Computed values

| Compound | Space group | Case | Functional | Result |
|---|---|---|---|---|
| Hf<sub>2</sub>ZrNi<sub>4</sub>P<sub>4</sub> | #121 | - | MACE-MPA-0 (machine-learned potential) | C<sub>11</sub> 229.8 GPa; C<sub>12</sub> 114.0 GPa; C<sub>13</sub> 106.3 GPa; C<sub>33</sub> 270.3 GPa; C<sub>44</sub> -60.65 GPa |
| Ca<sub>5</sub>PdAu<sub>4</sub> | #123 | - | PET-OMAD-S (machine-learned potential) | C<sub>44</sub> 27.96 GPa; Poisson's ratio ν<sub>H</sub> in the Hill approximation 0.316; longitudinal sound speed in the polycrystalline material 3.271 km/s; aggregate shear-wave velocity V<sub>S</sub> 1.696 km/s; Debye characteristic temperature from elastic data 200.6 K |
| BClBrI | #11 | +1% biaxial strain in the (010) plane | r2SCAN+D3(BJ) | calculated direct band gap 3.878 eV |
| Mo<sub>3</sub>Co<sub>4</sub>Ni<sub>5</sub> | #123 | - | DFT-PBEsol | electronic density of states near the Fermi level (within about 0.4 eV) 1.300 states/eV per atom |
| RbCuF<sub>6</sub> | #148 | - | PET-MAD-S 1.6+D3(BJ) (machine-learned potential) | C<sub>11</sub> 33.51 GPa; C<sub>12</sub> 15.02 GPa; C<sub>13</sub> 10.60 GPa; C<sub>33</sub> 42.43 GPa; C<sub>44</sub> -3.28 GPa |
| Ti<sub>6</sub>NbAl<sub>5</sub> | #10 | +3% shear strain between [100] and [010] | TM | calculated band-gap energy 0.0 eV |
| InSn<sub>2</sub>Sb<sub>3</sub> | #8 | - | DFT (LDA) | electronic density of states near the Fermi level (within about 0.4 eV) 0.332 states/eV per atom |
| Ni3Li | Pmm2 | - | DFT-HSE06 | calculated band-gap energy 0.0 eV |
| AgTlCoCl<sub>4</sub> | #82 | spins parallel | DFT-HSE06 | calculated band-gap energy 3.8 eV |
| In<sub>8</sub>P<sub>7</sub>Sb | #115 | - | DFT-PBEsol | E<sub>f</sub> -0.2 eV per atom |
| BaSc<sub>2</sub>Te<sub>4</sub>O<sub>12</sub> | #2 | -3.6% uniaxial strain along [100] | sX-LDA | absorption edge at α = 10 μm⁻¹ 4.863 eV; power reflection coefficient at 589 nm 10.72 %; optical constant n at 589 nm 1.974; extinction coefficient at 589 nm 0.000; optical constant n at 193 nm 2.334; extinction coefficient at 193 nm 0.891 |
| RaIrPtSe<sub>6</sub> | #149 | - | DFT-HSE06 | electronic density of states near the Fermi level (within about 0.2 eV) 0.536 states/eV per atom |